| crystal | space group | system | functional | volume [Å3/atom] |
|---|---|---|---|---|
| Cd3STe4Zn2 | Cm | -3.6% isotropic strain within the (010) plane | HSE | 29 |
| NTi4 | Cmmm | - | HISS | 14 |
| FeNi5 | P2/m | - | GGA-PBEsol | 11 |
| AgAlF6Tl2 | Fm-3m | - | PET-MAD-S 1.6 (machine-learned potential) | 15 |